DFT results

ωB97M-V//r²SCAN+rVV10 with a CCSD(T) cluster correction predicts that the etch step (*Si)SiF3 + HCl(g) → *SiH + SiClF3(g) (HCl breaking the last Si-Si back bond; once the site has reacted with 2 HF) on (111) surface of silicon with one H atop every top-layer Si atom (lateral cell area of 1.15 nm²) (remark: not checked against measurements; a better way to the gas may need less; other bonds change too; the product probably lies well above its usual form) has a desorption energy of the gaseous product of 0.27 eV. HSE06-D3(BJ)//r²SCAN+rVV10 gives the etch step (*O)SiCl3 + HF(g) → *OH + SiCl3F(g) (HF breaking the last Si-O back bond; once the site has reacted with 2 HCl) on amorphous SiO2 with 4.1 OH per nm² (at the Si that starts bonded to O at 1.61, Cl at 2.01, Cl at 2.03 and Cl at 2.04 Å, whose 1.61 Å bond breaks, 1.45 nm² cell) (remark: not checked against measurements; a better way to the gas may need less; one patch of a glass that a learned potential made; one site of one small amorphous model; the surface is metastable, as it has a lower form) a desorption energy of the gaseous product of 0.34 eV. r²SCAN+rVV10 predicts that the reaction Si-H* + SiH(NMe2)3 → Si-SiH(NMe2)2* + HNMe2 (ligand exchange on a hydrogen-ended surface) on Si0.5Ge0.5(100)-(2×1), with one H on each dimer atom (1.22 nm² cell) (remark: not checked against measurements; includes a rearrangement after desorption; one random arrangement of the alloy) has a desorption energy of the gaseous product of -0.14 eV.